## monoclinic HfO2 (P21/c), interstitial Co, net spin 1 μB at charge -2 and 0 μB at charge -3
HISS results
remark: one charge is never the lowest (negative U); may be a broken-symmetry spin state; such values missed their lab check
Franck-Condon photoionization energy for electron release from charge -3: 1.20 eV